missing O atom near the interface of amorphous HfO2 with amorphous SiO2, atomistic model 2, 5.4 Å into the amorphous HfO2 from interface 1, total charge 0, reaction: among the atoms of the O vacancy + H2, a step that breaks Hf-H, Hf-H, Hf-H and Hf-O and forms Hf-H, Hf-H, Hf-O, Hf-H and Hf-O by HISS (remark: one path at one site in one model; not checked against measurements) -> initial-state energy, E_IS, with the lone neutral site and H2 in the gas phase as the energy zero -1.73 eV, FS energy referenced to the separated reactants, neutral site and gas-phase H2 -1.68 eV